{"compound": "LiTl2SbCl6", "space_group": "C2/m", "system": "neutral Tl vacancy, 30-atom cell, from the pure elements", "method": "r2SCAN+rVV10", "remark": "doubtful: it includes the strain energy of another functional's geometry", "formation energy E_f [eV]": 2.55}
{"compound": "wolframite-type gallium tantalate", "system": "Na_Ga center, substitution level 1/4", "method": "GGA-PBEsol", "substitution energy E_sub [eV]": 4.82}
{"compound": "2H-VSe2", "space_group": "P63/mmc", "system": "sheet, 1 layer", "method": "r2SCAN+D3(BJ)-ATM", "ionization energy [eV]": 5.89}
{"compound": "La3Ni2Ge2", "space_group": "Immm", "system": "(100) surface, 10.6 Å film", "method": "BEEF-vdW", "remark": "doubtful: it includes the strain energy of another functional's geometry", "surface energy [J/m^2]": 1.06}
{"compound": "Hf5TiC2N4", "space_group": "P-3m1", "method": "GGA-PBEsol", "average DOS within approximately ±0.4 eV of the Fermi level [states/eV per atom]": 0.260}
{"compound": "Cu5Al", "space_group": "P-62m", "system": "(10-10) surface, 7.6 Å film", "method": "GGA-PBEsol", "average DOS within approximately ±0.2 eV of the Fermi level [states/eV per atom]": 0.339}
{"compound": "Pd12AgSn3", "space_group": "No. 123", "system": "Sb_Sn center (site 1 of 2), substitution level 1/6", "method": "r2SCAN+SOC", "average DOS within approximately ±0.4 eV of the Fermi level [states/eV per atom]": 0.625}
{"compound": "La2NiO4", "space_group": "No. 64", "system": "P_O center (next to 2 Ni), doped with 12.5% phosphorus", "method": "BEEF-vdW", "average DOS within approximately ±0.4 eV of the Fermi level [states/eV per atom]": 0.377, "degree of spin polarisation around E_F [%]": -25.67, "net spin magnetization integrated over the cell [μB]": 1.368, "highest spin magnetic moment among all atomic sites [μB]": 0.443}
{"compound": "K2TlBr3", "space_group": "No. 71", "system": "(001) surface plane, thickness t = 13.9 Å", "method": "HSE06", "⟨d_NN⟩ [Å]": 3.260, "film thickness (nucleus to nucleus) [Å]": 11.90, "closest atom–atom distance [Å]": 3.200}
{"compound": "Ba4BiSe2", "space_group": "No. 141", "system": "V_Se (q = 0) center, periodic cell with 28 atoms", "method": "r2SCAN+SOC", "remark": "doubtful: the average over energy may be far from the value at the Fermi level itself, and can even change the other way", "average DOS within approximately ±0.4 eV of the Fermi level [states/eV per atom]": 0.727}
{"compound": "Pb2SnS3", "space_group": "No. 71", "system": "(001) surface plane, thickness t = 18.6 Å", "method": "r²SCAN", "⟨d_NN⟩ [Å]": 2.838, "film thickness (nucleus to nucleus) [Å]": 16.72, "closest atom–atom distance [Å]": 2.718}
{"compound": "SnGe8C", "space_group": "No. 160", "method": "GGA-PBEsol", "elastic Debye temperature θ_D [K]": 319.3}
{"compound": "CsMnTe2", "space_group": "No. 2", "system": "Li_i (q = 0) center, periodic cell with 32 atoms", "method": "r2SCAN+rVV10", "remark": "doubtful", "net spin magnetization integrated over the cell [μB]": 0.327, "highest spin magnetic moment among all atomic sites [μB]": 4.281}
{"compound": "Ga2Al3As5", "space_group": "No. 5", "system": "V_Al (q = 0) center (site 1 of 2), periodic cell with 40 atoms", "method": "r²SCAN", "mean outward displacement of first-shell atoms from the defect site [Å]": -0.070, "largest atomic shift in the host crystal [Å]": 0.080}
{"compound": "BaRh2Zn2", "space_group": "No. 139", "method": "r2SCAN+SOC", "average DOS within approximately ±0.4 eV of the Fermi level [states/eV per atom]": 0.466}
{"compound": "quadruple perovskite SrFe4Cu3O12", "space_group": "Im-3", "method": "BEEF-vdW", "average DOS within approximately ±0.4 eV of the Fermi level [states/eV per atom]": 0.478, "degree of spin polarisation around E_F [%]": -23.56, "highest spin magnetic moment among all atomic sites [μB]": 2.568}